Simulation summary

crystal & case & theory & remark & initial-state Ga 1s core-level shift (CLS) from the mean Ga binding energy in the defect-free film [eV] & defect-induced initial-state shift in the Ga 1s binding energy of the same atom [eV] \\
\hline
low-density amorphous InGaZnO$_{4}$ (5.24 g/cm³) & Ga atom (bonded to 4 O; 3.12 Å from the defect) at an O vacancy (charge +2; the missing O was bonded to 2 In and 1 Zn; nearest metals In at 2.0 Å, In at 2.1 Å, Zn at 2.3 Å, Ga at 3.1 Å and Zn at 3.2 Å) & r2SCAN & not checked against measurements; a learned potential made the glass; includes a lasting rearrangement of the glass; without the cell's charged background, about 0.2 eV higher per unit of positive charge; with the core hole its sign may differ & 0.33 & 0.42 \\
a-Ga$_{2}$O$_{3}$ & Ga atom (neighbours O at 1.84, 1.98, 1.98 and 2.01 Å; H at 1.60 Å; nearest metal Ga at 2.92 Å; 1.6 Å from the defect) at an O vacancy holding two H (charge 0; as two H on metals; the missing O was bonded to 3 Ga; nearest metals Ga at 1.6 Å, Ga at 1.8 Å, Ga at 2.7 Å, Ga at 2.8 Å and Ga at 3.4 Å) & r2SCAN & not checked against measurements; a learned potential made the glass; with the core hole its sign may differ & 0.29 & 0.21 \\